Simulation summary

Mn2AuN [No. 166], neutral vacant gold site (Va_{Au}), 28 atoms per supercell
functional: PBEsol+DMFT
largest lasting moment of a d shell in the paramagnet: 4.048 μB
largest instantaneous moment of a d shell: 4.153 μB

Mg4Ag5Zn, (110) film, about 9 Å thick, with Cd for the outermost Mg
functional: HSE12s
work function: 4.41 eV

ordered Ga0.75Al0.25Sb [No. 38]
functional: HSE06
calculated band gap: 0.78 eV

Cd2HgZnTe4 [P1]
functional: HSE06
volume: 33.7 Å³/atom

Pd2Ni2GeSi [No. 99]
functional: r²SCAN
lattice constant a: 3.567 Å
lattice constant c: 6.145 Å

LiAgGa2Se4 [I-4], Te substituting for Se, 1 in 20
functional: PBEsol
substitution energy: 0.57 eV

RuAuZn2 [P4/mmm], neutral Ru-on-Au antisite, 32-atom cell
functional: PBEsol
density of states within about 0.4 eV of the Fermi level: 0.624 states/eV per atom

Mg3Ga [No. 63]
functional: LDA
density of states within about 0.4 eV of the Fermi level: 0.324 states/eV per atom

Ti3Pd4 [No. 148]
functional: LDA
density of states within about 0.4 eV of the Fermi level: 1.123 states/eV per atom

stannite-type Cu2HgSiTe4, platinum substitutional on silicon (Pt_{Si}), 1/5 substitution
functional: optB86b-vdW
calculated gap between filled and empty levels: 0.000 eV

HfNi5RuZn [No. 38]
functional: r²SCAN
density: 10.72 g/cm³
mean distance to the nearest neighbour: 2.503 Å
lattice constant a: 4.159 Å
lattice constant b: 5.222 Å
lattice constant c: 9.111 Å
mean distance from Ni to its 12 nearest neighbours: 2.591 Å

Y3Zn2Al3 [No. 63]
functional: r2SCAN+D3(BJ)-ATM
density of states within about 0.4 eV of the Fermi level: 0.625 states/eV per atom